Simulation summary

Q: What does DFT-r2SCAN give for the Mg$_{Hf}$ defect in monoclinic hafnia (net spin 1 μB at charge +1 and 0 μB at charge 0) (remark: the same atoms are lower as another defect; from an extrapolated curve; such values missed their lab check)?
A: The Franck–Condon energy E$_{FC}$ in final charge state +1, from the ground-state geometry of initial charge state 0 is 0.72 eV and the Huang–Rhys factor for lattice relaxation after the charge-state change 0 → +1, evaluated in charge state +1 is 21.

Q: What does DFT-HSE06 give for the Re$_{Si}$ defect in beta-silicon nitride (net spin 0 μB at charge -3 and 1 μB at charge -4) (remark: one charge is never the lowest (negative U); an unsure charge correction; such values missed their lab check)?
A: The Franck–Condon energy E$_{FC}$ in final charge state -3, from the ground-state geometry of initial charge state -4 is 1.07 eV, the Huang–Rhys factor for lattice relaxation after the charge-state change -4 → -3, evaluated in charge state -3 is 20, the effective phonon frequency ħΩ for charge state -3 in the -3/-4 configuration coordinate diagram is 47 meV, the Franck–Condon energy E$_{FC}$ in final charge state -4, from the ground-state geometry of initial charge state -3 is 1.04 eV, the Huang–Rhys factor for lattice relaxation after the charge-state change -3 → -4, evaluated in charge state -4 is 20 and the effective phonon frequency ħΩ for charge state -4 in the -3/-4 configuration coordinate diagram is 45 meV.

Task: estimate the DD-r²SCAN result for the Pt$_{Hf}$ defect in HZO [Pc] (net spin 0 μB at charge 0 and 1 μB at charge -1) (remark: such values missed their lab check).
Answer: Franck–Condon energy E$_{FC}$ in final charge state 0, from the ground-state geometry of initial charge state -1 1.60 eV, Huang–Rhys factor for lattice relaxation after the charge-state change -1 → 0, evaluated in charge state 0 41, effective phonon frequency ħΩ for charge state 0 in the 0/-1 configuration coordinate diagram 35 meV, Franck–Condon energy E$_{FC}$ in final charge state -1, from the ground-state geometry of initial charge state 0 1.90 eV, Huang–Rhys factor for lattice relaxation after the charge-state change 0 → -1, evaluated in charge state -1 62 and effective phonon frequency ħΩ for charge state -1 in the 0/-1 configuration coordinate diagram 28 meV

Task: estimate the HISS result for the Mg$_{Si}$ defect in quartz (silicon dioxide) [P3$_{2}$21] (net spin 1 μB at charge -1 and 0 μB at charge -2) (remark: such values missed their lab check).
Answer: Franck–Condon energy E$_{FC}$ in final charge state -1, from the ground-state geometry of initial charge state -2 1.32 eV, Huang–Rhys factor for lattice relaxation after the charge-state change -2 → -1, evaluated in charge state -1 29, effective phonon frequency ħΩ for charge state -1 in the -1/-2 configuration coordinate diagram 38 meV, Franck–Condon energy E$_{FC}$ in final charge state -2, from the ground-state geometry of initial charge state -1 1.68 eV, Huang–Rhys factor for lattice relaxation after the charge-state change -1 → -2, evaluated in charge state -2 32 and effective phonon frequency ħΩ for charge state -2 in the -1/-2 configuration coordinate diagram 46 meV

Task: estimate the DD-r²SCAN result for interstitial Fe in 4H-SiC [P63mc] (net spin 3 μB at charge +1 and 2 μB at charge 0, in a metastable form at charge 0) (remark: such values missed their lab check).
Answer: Franck–Condon energy E$_{FC}$ in final charge state +1, from the ground-state geometry of initial charge state 0 0.46 eV, Huang–Rhys factor for lattice relaxation after the charge-state change 0 → +1, evaluated in charge state +1 8.8, effective phonon frequency ħΩ for charge state +1 in the +1/0 configuration coordinate diagram 46 meV, Franck–Condon energy E$_{FC}$ in final charge state 0, from the ground-state geometry of initial charge state +1 0.37 eV, Huang–Rhys factor for lattice relaxation after the charge-state change +1 → 0, evaluated in charge state 0 7.3 and effective phonon frequency ħΩ for charge state 0 in the +1/0 configuration coordinate diagram 42 meV

Task: estimate the DD-r²SCAN result for interstitial As in diamond cubic Si [Fd-3m] (net spin 0 μB at charge +3 and 1 μB at charge +2) (remark: the same atoms are lower as another defect; it has rearranged away from the named sites; one charge is never the lowest (negative U); such values missed their lab check).
Answer: Franck–Condon energy E$_{FC}$ in final charge state +3, from the ground-state geometry of initial charge state +2 0.96 eV and Franck–Condon energy E$_{FC}$ in final charge state +2, from the ground-state geometry of initial charge state +3 0.04 eV

Task: estimate the HISS result for interstitial Pt in wurtzite GaN [P63mc] (net spin 1 μB at charge +1 and 0 μB at charge 0) (remark: such values missed their lab check).
Answer: Franck–Condon energy E$_{FC}$ in final charge state +1, from the ground-state geometry of initial charge state 0 0.65 eV, Huang–Rhys factor for lattice relaxation after the charge-state change 0 → +1, evaluated in charge state +1 30, effective phonon frequency ħΩ for charge state +1 in the +1/0 configuration coordinate diagram 18 meV, Franck–Condon energy E$_{FC}$ in final charge state 0, from the ground-state geometry of initial charge state +1 0.94 eV, Huang–Rhys factor for lattice relaxation after the charge-state change +1 → 0, evaluated in charge state 0 31 and effective phonon frequency ħΩ for charge state 0 in the +1/0 configuration coordinate diagram 27 meV

Q: What does DFT-r2SCAN give for B$_{Ge}$-V$_{Si}$ in zinc blende SiGe [F$\bar{4}$3m] (an ordered alloy, net spin 0 μB at charge +1 and 1 μB at charge 0) (remark: one charge would lose its carrier to a band; such values missed their lab check)?
A: The Franck–Condon energy E$_{FC}$ in final charge state +1, from the ground-state geometry of initial charge state 0 is 0.07 eV, the Huang–Rhys factor for lattice relaxation after the charge-state change 0 → +1, evaluated in charge state +1 is 6.9, the effective phonon frequency ħΩ for charge state +1 in the +1/0 configuration coordinate diagram is 10 meV, the Franck–Condon energy E$_{FC}$ in final charge state 0, from the ground-state geometry of initial charge state +1 is 0.07 eV, the Huang–Rhys factor for lattice relaxation after the charge-state change +1 → 0, evaluated in charge state 0 is 6.8 and the effective phonon frequency ħΩ for charge state 0 in the +1/0 configuration coordinate diagram is 10 meV.